Computed values

PBE0@PBE run on ordered Sn0.5Si0.5O2 (No. 173), at 12 GPa finished: calculated band gap = 5.6 eV
MACE-MPA-0 (machine-learned potential) run on AgW (No. 221) finished: cell volume per atom = 17 Å³ per atom
PBE+U run on La3Ni5HfO14 (P321) finished: E_form = -2.2 eV/atom
GGA-PBE run on N5Si4Zr (No. 166) finished: calculated density = 4.343 g/cm^3, nearest-neighbor distance averaged over all atoms = 1.957 Å, a-axis length = 2.865 Å, lattice parameter c = 44.15 Å, average nearest-neighbor distance at the 6-coordinate Si site = 2.187 Å